Simulation summary

At the PW91 level, hexagonal diamond Si (space group P63/mmc, hexagonal) shows a frequency of the lowest Γ-point optical mode (negative values denote imaginary frequencies) of 103.6 cm^-1. At the RPBE level, CuCo (space group P-6m2, hexagonal) (uniaxial strain ε = +2% along [11-20]) shows a net magnetization of 0.82 μB/atom. According to HSE06 hybrid DFT, 6H-SiC (space group P63mc) has a calculated lowest direct band-gap energy E_dir of 4.152 eV. Measurements on SiC (3C, F-43m) find a smallest direct gap of 6.0 eV (298 K). At the DFT (PBE) level, Mn2SSe (space group R-3m, rhombohedral) (ε_biax = +4.5% in the (0001) plane, all other strains zero) shows a net magnetization of 0.00 μB/atom.